Compound & Space group & Case & Theory & Remark & Result \\
\hline
β-Ga₂O₃ & - & Cl-Li pair (Cl_O–Li_Ga), charge +1, spin 1, on the Ga site with 4 O at a mean 1.84 Å and the O site with 3 Ga at a mean 1.91 Å, about Cs symmetry, nucleus: Ga with 4 O at 1.82 to 1.89 Å, 1.89 Å from the atom with the most spin, mean of 2 alike & PBEsol on HSE06 geometries & the sign means little, as η is near 1 & ⁶⁹Ga quadrupole coupling constant -21.2 MHz \\
Si(100)-(2×1), with one Br on each dimer atom & - & etch step (*Si)2SiBr2 + Br(g) → (*Si)SiBr3 + *Si• (Br• breaking the Si-Si back bond; once the site has reacted with 1 Br2), 1.18 nm² cell & r2SCAN+rVV10 & this method missed its lab check on barriers; includes the strain of a crowded layer; its electronic state is in doubt; one ligand starts as a bridge to another atom; semilocal DFT tends to lower or remove radicals' barriers & effective barrier, defined as the largest rise from any state to a later state 0.61 eV \\
bare Rh(111) & - & reaction TaCl5 → TaCl4* + Cl* (dissociative adsorption), 0.99 nm² cell & r2SCAN+rVV10 & r2SCAN+rVV10's magnetism here may be an artefact & ZPE shift of the forward reaction barrier, from the adsorbed state 0.00 eV; zero-point vibrational energy (ZPVE) correction to the TS energy, relative to the separated reactants 0.00 eV; change in the pre-reaction adsorption energy on including ZPE 0.00 eV; ZPE(product) − ZPE(separated reactants) 0.01 eV \\
amorphous SiO₂ with Si-CH₃ at a density of 4.1 nm⁻² & - & recoil ejection of Si(CH3) from the surface, outward normal recoil of the entire Si(CH₃) group, E = 30.63 eV (3 Si-O bonds to the substrate, Si depth 2.25 Å from the topmost atom), 1.45 nm² lateral cell, 0 K, 1 trajectory, ejected fragment = kicked atoms + ligands carried along − any that split off & r2SCAN molecular dynamics & a learned potential made the glass & inward force on the departing fragment at 42.14 fs 7.20 eV/Å \\
HCOOH(a) → HCO(a) + OH(a) on iodine-precovered molybdenum (110) at 5.3 I nm⁻² & - & simulation cell of 1.12 nm² in the surface plane & optB88-vdW//rev-vdW-DF2 & not checked against measurements; the layer rearranges into a higher form than its reference, and a lower one may exist & energy of reaction with all species adsorbed separately -1.23 eV \\
Pd₂Si & P6̄2m & vacancy-assisted Y migration, occupying the Pd lattice site, associated with a missing Pd atom & r2SCAN & - & net Bader charge of the Y atom in the transition state 1.77 e; m_Y at the TS 0 Bohr magnetons; saddle-point relaxation volume 13.2 Å³; shortest Y-Pd interatomic distance at the saddle point 2.77 Å; shortest Y-Si interatomic distance at the saddle point 2.98 Å \\
MgO & Fm-3m & As on O's site & DD-RSH-CAM & an unsure finite-size correction; the carriers may be the host's own; a charge may not be stable; the host's gap may be too wide; this method missed its lab check & (+7/+5) thermodynamic transition level above the valence band edge 0.77 eV; (+7/+5) thermodynamic transition level below the conduction band edge 7.76 eV \\
Hf & P6₃/mmc & dissolved La & r2SCAN & this method missed its lab check on differences between solutes & activation energy for vacancy-mediated diffusion at equilibrium, referenced to the most stable site 3.19 eV \\
wurtzite AlN & P63mc & P on Al's site, net spin 1 μB at charge -1 and 0 μB at charge -2 & HISS & one charge is never the lowest (negative U); such barriers missed their lab check, and real ones can be far lower & classical electron capture barrier at charge -1 from the configuration coordinate diagram 0.08 eV; Marcus barrier height for electron trapping at the defect with charge -1 0.09 eV \\
GaN & - & Be-Mg pair (Be_Ga–Mg_Ga), charge -1, spin 1/2, about C1 symmetry, nucleus: Mg with 4 N at 2.01 to 2.21 Å, part of the defect, 2.21 Å from the atom with the most spin & DD-PBE0 on HSE06 geometries & the isotropic part lacks core polarization & isotropic hyperfine constant a(²⁵Mg) 4.13 MHz; b(²⁵Mg) = (A∥ − a)/2 -2.00 MHz \\
one oxygen atom on suspended monolayer 1H-WSe₂ with a single top-side selenium vacancy & - & - & rev-vdW-DF2 on r2SCAN+rVV10 geometries & barely checked against measurements; a lower site may be missing & binding energy at the most stable site (relative to the free atom, positive if bound) 7.58 eV; adsorption energy referenced to ½ O₂, at the deepest site -4.52 eV; energy of the deepest site relative to adsorption on the pristine sheet -4.87 eV \\
amorphous In-Ga-O with In:Ga = 1:2 & - & In atom (bonded to 6 O at 2.08 to 2.39 Å), defect-free, melt-quenched sample 6 & HSE06 on r2SCAN geometries & such values missed their lab check, which had only other elements; a learned potential made the glass & nuclear quadrupole interaction constant C_Q(¹¹⁵In) 235 MHz \\
a single Bi adatom on bare α-Al2O3(0001) & - & - & PBEsol & the same calculation in r2SCAN+rVV10 missed its lab check on metal adatoms & ΔE_ads from the free atom (negative = exothermic) -1.000 eV \\
WSi₂ & I4/mmm & substitutional Ga impurity at the W site (Ga_W), Δμi ≤ 0 and vacancy E_f ≥ 0 as the only bounds on the rich limits, no limits from other compounds & RPBE on r2SCAN geometries & not checked against measurements; may not be converged with the cell's size & dissolution energy of Ga from bulk Ga (W-rich) 4.20 eV; dissolution energy of Ga from bulk Ga (Si-rich) 3.29 eV \\
perovskite BaTiO3 with 2 N for O and 1 O vacancy in 8 formula units & - & lowest arrangement found, stress-free, space group P1 & r2SCAN+rVV10 & not checked against measurements & fractional contribution of oxygen to the valence band edge 0.53; fractional contribution of nitrogen to the valence band edge 0.36; fractional contribution of titanium to the valence band edge 0.08; Ti contribution to the conduction band minimum 0.92; O contribution to the conduction band minimum 0.07 \\
oxidation of the Si-H bond of Si(SiH₃)₂(OH)-H by H₂O₂ in F⁻-containing aqueous solution, Si(SiH₃)₂(OH)-H modelling Si & - & 3 extra waters included explicitly, relative to the preassociated etchant at 1 M, multistep oxidation path & B3LYP-D4/C-PCM & this method missed its lab check & free-energy increase ΔG at 25 °C between the two states identified by ωB97M-V as setting the barrier 89.4 kJ/mol \\
Ga on As's site near the interface of Al2O3 on cation-terminated In0.5Ga0.5As(001) & - & 0.7 Å into the In0.5Ga0.5As from interface 2, the lower cation-terminated (001) face of In0.5Ga0.5As against Al2O3, at a site bonded to 2 Ga + 2 In & HSE06 & one site in one model; the defect moves or rebonds away from this site; this method missed its lab check & A_iso(69Ga) of the atom with the highest spin population, q = +1 497.7 MHz \\
interstitial O near SiO₂ on Si-strained Si₀.₇₅Ge₀.₂₅(001) & - & Si₀.₇₅Ge₀.₂₅ side of interface 1, 0.1 Å in, coordinated by 2 Si when charged 0 and by 2 Si when charged -2 & HISS & one site in one model; its rebonding leaves an atom further out short of a bond; the same calculation in HSE06 missed its lab check & U_eff (q = -1) -2.74 eV \\
H interstitial in 1:2:1 (In:Ga:Zn) amorphous In-Ga-Zn oxide & - & 171-atom cell, configuration 8 & DD-PBE0 & a learned potential made the glass; the activation energy is too high, to judge by measurements & long-range Em from the lowest-energy site in the +1 charge state 1.52 eV \\
GaAlSb₂ & P4̄m2 & substitutional W impurity at the Al site (W_Al), ordered phase of the alloy & DD-RSH-CAM & spin-orbit coupling matters here, and is left out; less sure for a partly filled d or f shell & (+1/0) thermodynamic transition level above the valence band edge 0.58 eV; (+1/0) thermodynamic transition level below the conduction band edge 0.58 eV \\
gas-phase ion-pair formation e⁻ + MoCl2(NCMe)2 → MoCl(NCMe)2⁺ (rearranged) + Cl⁻ + e⁻ & - & NCMe: acetonitrile & ωB97M-V//ωB97X-D3(BJ) & not checked against measurements & thermochemical threshold Eth(0 K) 6.07 eV \\
t-HfO₂ & - & substitutional La impurity at the Hf site (La_Hf) & HSE06 & less sure for a partly filled d or f shell; the host's gap may be too narrow; set by a bond between the host's own atoms, which hardly bind the guest; not checked against measurements & (+1/-1) thermodynamic transition level above the valence band edge 1.45 eV; (+1/-1) thermodynamic transition level below the conduction band edge 4.89 eV \\
the reaction MoOCl4* → MoCl4* + O* on Si-terminated Mo3Si(110) precovered with 17.7 Mo per nm² & - & 1.35 nm² cell & r2SCAN+rVV10//rev-vdW-DF2 & the same calculation in rev-vdW-DF2 missed its lab check on clean surfaces' barriers; the saddle has no imaginary mode on a rigid slab; a reactant or product has no intact minimum & Ea,app (from the gas-phase reactant) -8.46 eV; ΔEa,app (covered − clean), with gas-phase reference states -5.24 eV \\
orthorhombic (Pca2_1) HfO₂(001) ferroelectric capacitor with Al(111) electrodes at zero bias & - & film: 8 cation layers, single domain, electrodes: FCC Al strained to film, interfaces: abrupt, polarization reference: cubic fluorite & TASK on r2SCAN+rVV10 geometries & the same calculation in r2SCAN+rVV10 missed its lab check; the electrode is strained by up to 7.3%; includes any change in the interface's bonding & change in electron barrier height on polarisation reversal (pointing away from the electrode minus towards it) -0.28 eV \\